Calculated properties

HSE run on Sc4CSn2 [I4/mmm], (001) surface, 14.8 Å film finished: electron affinity = 3.50 eV
GGA-PBEsol run on K2PbSnAs2(11-20) surface [P3m1], slab thickness = 6.3 Å finished: electron affinity = 2.87 eV
r²SCAN+D3(BJ) run on UO2Br [Cmcm], nanosheet, 1-layer-thick film finished: electron affinity = 5.73 eV
HSE06@PBE run on TaNbO5 [P21/m], (010) surface, 7.7 Å film finished: electron affinity = 3.29 eV
r²SCAN run on BaCaCdPAs(010) surface [Cmc21], slab thickness = 8.6 Å finished: electron affinity = 1.50 eV
r²SCAN run on ScOBr, sheet finished: electron affinity = 3.86 eV
r²SCAN+D3(BJ) run on LaAt3 [Cmcm], nanosheet, 1-layer-thick film finished: electron affinity = 3.56 eV
rVV10 run on ZrSnS3Se [Cm], nanosheet, 1-layer-thick film (remark: doubtful: the smearing may have much effect on the result) finished: electron affinity = 6.33 eV
r²SCAN run on SnTe2 [Pa-3], (110) surface, 10.6 Å film finished: electron affinity = 3.68 eV
BEEF-vdW run on Ga4BAs4Sb [R3m], (11-20) surface, 7.9 Å film finished: electron affinity = 4.25 eV
GGA-PBEsol run on EuFCl(100) surface [P4/nmm], slab thickness = 4.0 Å finished: electron affinity = 2.33 eV
GGA-PBEsol run on Cs2MnCl6(110) surface [Fm-3m], slab thickness = 14.3 Å finished: electron affinity = 5.36 eV
GGA-PBEsol run on Sr3Cu2O5(010) surface [Immm], slab thickness = 7.8 Å finished: electron affinity = 3.68 eV
HSE run on LaAuO3(100) surface [P21/m], slab thickness = 15.3 Å finished: electron affinity = 1.86 eV
LAK run on rock-salt lead polonide(001) surface, slab thickness = 16.4 Å finished: electron affinity = 3.85 eV
GGA-PBEsol run on BaSn2Te3 [P-1], (010) surface, 7.0 Å film finished: electron affinity = 4.59 eV
r²SCAN run on GdCuO2, film, in (11-20) orientation,, thickness: approx. 7 Å, indexing: ordered cell, substitution: Co for outermost Gd finished: electron affinity = 4.56 eV
GGA-PBEsol run on Cs2AgAuCl2Br4(100) surface [I4/mmm], slab thickness = 11.3 Å finished: electron affinity = 5.24 eV
HSE run on In4GaP4Sb(010) surface [Imm2], slab thickness = 8.4 Å finished: electron affinity = 3.77 eV
HSE run on KNa2P(100) surface [Pmmn], slab thickness = 9.8 Å finished: electron affinity = 2.61 eV
r²SCAN run on AgAlO2 (silver aluminate) [I-42d], (110) surface plane, slab thickness = 10.5 Å finished: electron affinity = 4.72 eV
HISS run on TlInF3 [C2/m], (010) surface, 6.5 Å film finished: electron affinity = 2.90 eV
HSE run on PbFAt [P4/nmm], nanosheet, 2 monolayers finished: electron affinity = 4.03 eV
GGA-PBEsol run on In2V2O7(110) surface [C2/m], slab thickness = 10.3 Å finished: electron affinity = 5.01 eV
HSE run on Pb3SnS4(010) surface [P21/m], slab thickness = 4.1 Å finished: electron affinity = 2.97 eV
LDA run on Mg2ZnO3(100) surface [Cmc21], slab thickness = 9.8 Å finished: electron affinity = 2.99 eV
HSE run on InGa4NAs4(010) surface [Cm], slab thickness = 3.9 Å finished: electron affinity = 3.19 eV
HSE06+D3(BJ) run on BiIn3Sb2Te9 [Cm], nanosheet, 1-layer-thick film (remark: doubtful) finished: electron affinity = 4.76 eV
HSEsol run on InTeS2(11-20) surface [R-3m], slab thickness = 3.8 Å (remark: doubtful) finished: electron affinity = 5.31 eV
MS1 run on NaAlI4 [I-4], (100) surface, 17.8 Å film finished: electron affinity = 2.21 eV
HSE run on Ca4GeS5, film, in (100) orientation,, thickness: approx. 9 Å, indexing: ordered cell, substitution: Pb for outermost Ca finished: electron affinity = 2.33 eV
r²SCAN+D3(BJ)-ATM run on GeSiO4(010) surface [Cmmm], slab thickness = 9.2 Å finished: electron affinity = 5.02 eV